Calculations on diffusion of the Co self-interstitial along the coincidence interface of B20 CoSi(001) with Ti(0001) (CSL-type match of 6:15 surface cells, in-plane rotation 0°, Ti strain 3.4% and -0.5%) with RPBE (remark: the same calculation in r2SCAN missed its lab check; an idealized interface; not relaxed in its magnetic state; the interface was relaxed in a higher electronic state) yield a point-defect segregation energy from bulk CoSi (negative if exothermic) of -4.37 eV.